First-principles data

According to PBEsol, Si: silicon with 2 Si removed, in charge state +1, structure 81c871 has an energy change from the start of -1.25 eV.
At the r2SCAN level, HfO2: monoclinic HfO2 with 1 Mg and 1 O added, in charge state +2, structure 644dd8 shows an energy change from the start of -0.37 eV.